Computed values

FeCoNi₂ [Pmm2] was studied in DFT-PBEsol, where its largest Co–ligand distance in the first coordination shell equals 2.470 Å.

Within DFT-PBEsol, Co5Cu [P2/m] (-1.5% biaxial strain in the (010) plane) is found to have a largest Co–ligand distance in the first coordination shell of 2.481 Å and a relative change in the (010) interplanar spacing of 1.149 %.

Ru₄Rh₃Co [Pm] (biaxial ε∥ = -0.8%, (001) plane) was studied in DFT-PBEsol, where its largest Co–ligand distance in the first coordination shell equals 2.677 Å and its relative change in the (001) interplanar spacing equals 0.492 %.

CoNiAgSb₄ [C2/m] (biaxial ε∥ = -0.5%, (010) plane) was studied in DFT-r2SCAN, where its largest Co–ligand distance in the first coordination shell equals 2.826 Å.

TiCoSi [Pnma] was studied in DFT-r2SCAN, where its largest Co–ligand distance in the first coordination shell equals 2.331 Å.

WCo₅ [Cmmm] (biaxial ε∥ = -1.2%, (001) plane) was studied in DFT-PBEsol, where its largest Co–ligand distance in the first coordination shell equals 2.523 Å and its relative change in the (001) interplanar spacing equals 1.329 %.

Within DFT-r2SCAN, Ta₂WCo₅ [Pmmm] is found to have a largest Co–ligand distance in the first coordination shell of 2.726 Å.

Within DFT-r2SCAN, Ti₇CoCu₈ [Pmm2] (under uniaxial strain of -1.5% in the [001] direction) is found to have a largest Co–ligand distance in the first coordination shell of 3.117 Å and an average lateral strain of 0.585 %.

Ta₃Co₅ [Cmmm] (under uniaxial strain of -2.4% in the [010] direction) was studied in DFT-r2SCAN, where its largest Co–ligand distance in the first coordination shell equals 2.723 Å and its average lateral strain equals 0.843 %.

SiCoGe [Pnma] (under uniaxial strain of -1% in the [010] direction) was studied in DFT-r2SCAN, where its largest Co–ligand distance in the first coordination shell equals 2.545 Å and its average lateral strain equals 0.334 %.

IrCo5Ag2 [Amm2] (+0.5% uniaxial strain along [001]) was studied in DFT-PBEsol, where its largest Co–ligand distance in the first coordination shell equals 2.708 Å and its average lateral strain equals -0.196 %.

Within DFT-r2SCAN, Ti₃Co₂Si₃ [Cmcm] is found to have a largest Co–ligand distance in the first coordination shell of 2.334 Å.